DFT results

According to DFT (r2SCAN), L21 AlCu2Sc has a ρ of 5.66 g/cm^3, an E_hull (compound itself excluded from the hull) of -17 meV/atom, a cohesive energy E_c of 4.29 eV per atom and an electronic density of states at the Fermi level N(E_F) of 0.37 per eV per atom.
According to DFT (r2SCAN), HgLu2O4 (space group C2/m) has a bulk modulus K of 132 GPa.
At the r2SCAN+rVV10 level, the (111) Sn4Zn3CdN8 surface (space group P-4) (remark: may be polar) shows a γ_surf of 2.1 J/m^2.
At the DFT (r2SCAN) level, the (100) ZnCa3O surface (space group Pm-3m) shows a non-dissociative NH3 adsorption energy with the r2SCAN functional of -0.65 eV.
According to DFT (r2SCAN), AgYSe2 (space group P-421m) has a total magnetic moment per atom of 0.0 μB per atom.
According to DFT (r2SCAN), the (010) InNi2Lu2 surface (space group Cmmm) (remark: on the Lu side of (010), nearest to Lu and Ni) has a final-state energy for CH4 dissociation onto adjacent sites (r2SCAN) of -0.55 eV.
According to DFT (r2SCAN), the (100) InAu surface (space group Fm-3m) has a vacuum work function of 4.3 eV.
At the DFT (r2SCAN) level, NbTa2O3 (space group P4/mmm) shows a shear elastic modulus of 172 GPa and a Young modulus of 427 GPa.
According to DFT (r2SCAN), LaMgAlSiN4 (space group P31) has a heat of formation of -1.4 eV per atom.
At the DFT (r2SCAN) level, Al16Gd12La4O47 (space group Pm) shows a heat of formation of -3.5 eV per atom.
According to DFT (r2SCAN), the (01-12) Cr3In2O12 surface (space group R-3) (no spin) has a γ_surf of 0.4 J/m^2.
According to r2SCAN+rVV10, BiGa(BO3)2 (space group C2) has a bulk modulus K of 40 GPa.
According to r2SCAN+rVV10, Be3ZnTe4 (space group P-43m) has an atomic volume of 24 Å^3/atom.
At the DFT (r2SCAN) level, the (11-20) Al3Zn3Sr4Si17 surface (space group R3c) shows a γ_surf of 0.8 J/m^2.
According to DFT (r2SCAN), Al2ZnMgAs2Te2 (space group P-421m) has a heat of formation of -0.7 eV per atom.
At the hybrid DFT (HSE06) level, CeGe24Si11O72 (space group P2) shows a theoretical VBM–CBM gap of 4.2 eV.
At the hybrid DFT (HSE06) level, Sc3YRb4S8 (space group R-3m) shows a bandgap calculated with spin–orbit coupling (SOC) of 2.85 eV.
At the r2SCANh level, Ag2GaBO4 (space group I-4) shows a total magnetic moment per atom of 0.0 μB per atom.
At the r2SCAN+U level, Ti14Mg5Li3Si2O32 (space group P1) shows a largest atomic magnetic moment of 0.70 μ_B, a volume magnetization μ_0M of 0.00 T and a magnetic energy difference ΔE = E_other − E_FM (lowest-energy other order) of -6 meV per magnetic atom.
According to r2SCAN+rVV10, KRh2Sb2 (space group Pnma) has a heat of formation of -0.4 eV per atom.
According to r2SCAN+rVV10, In3AsSe3 (space group Cm) has a bulk modulus K of 33 GPa.
At the DFT (r2SCAN) level, BiAsO3 (space group Pna21) shows a ρ of 6.44 g/cm^3, an E_hull (compound itself excluded from the hull) of 40 meV/atom and a cohesive energy E_c of 4.04 eV per atom.
At the r2SCANh level, HfMgGe3O9 (space group R-3) shows a theoretical smallest direct band-gap energy E_g,dir of 5.97 eV, a ρ of 6.68 g/cm^3 and an E_hull (compound itself excluded from the hull) of 28 meV/atom.
At the DFT (r2SCAN) level, V4Mg3Li5RbSi16O48 (space group P-1) shows a total magnetic moment per atom of 0.0 μB per atom.